Computed values

Formula, Symmetry, Method, S-wave velocity of the polycrystalline material [km/s], θD from the mean sound velocity [K]
Na₃LiBr₂Cl₂, Cmm2, PET-OMat-S (machine-learned potential), 1.310, 141.4